Task: estimate the PBEsol result for a Bi substitutional on Sn (BiSn) in FrSnTe$_{3}$ (space group No. 2) (1 of 6 replaced).
Answer: energy of substitution 0.64 eV

Q: What does r2SCAN+D3(BJ) give for neutral vanadium on the Te site in a sheet of Hf$_{2}$VS$_{4}$Te$_{2}$ (27-atom supercell, elemental reference states) (remark: doubtful: it includes the strain energy of another functional's geometry)?
A: The formation energy E$_{f}$ is 2.70 eV.

Q: What does PET-OMat-S (machine-learned potential) give for HfV$_{8}$Mo$_{3}$ (space group No. 156)?
A: The atomic volume is 14.8 Å³ per atom.

Task: estimate the MACE-MPA-0 (machine-learned potential) result for the (101) facet of Sc$_{2}$HfP$_{2}$ (space group No. 127) (12.7 Å thick film).
Answer: surface energy 1.81 J/m^2

Q: What does PBEsol give for Mg$_{2}$YCu$_{9}$ (space group No. 166)?
A: The elastic stiffness constant C$_{33}$ is 197.0 GPa, the elastic stiffness constant C$_{44}$ is 44.61 GPa and the Poisson's ratio ν$_{H}$ in the Hill approximation is 0.314.

Experimentally, undoped AgAlO2 (orthorhombic β, Pna21) has a band gap of 2.95 eV.
Task: estimate the HSE06 result for an As substitutional on Ag (AsAg) in 2H-AgAlO$_{2}$ (1 of 8 replaced).
Answer: computed largest energy gap near the Fermi level 1.050 eV and computed gap between the highest occupied and lowest unoccupied levels 0.000 eV

Task: estimate the r2SCAN+D3(BJ) result for CaAg$_{4}$P$_{2}$ (space group No. 65).
Answer: density of states N(E) averaged over approximately E$_{F}$ ± 0.4 eV 0.239 states/eV per atom

Task: estimate the r2SCAN+D3(BJ)-ATM+SOC result for the (10$\bar{1}$0) facet of BaIrGa$_{2}$ (space group No. 194) (11.1 Å thick film).
Answer: density of states N(E) averaged over approximately E$_{F}$ ± 0.2 eV 0.681 states/eV per atom